We ran r²SCAN+rVV10 on a (103)-oriented surface of HgTeSe2 (space group P42/ncm, No. 138) and found that its surface energy σ is 0.23 J m⁻².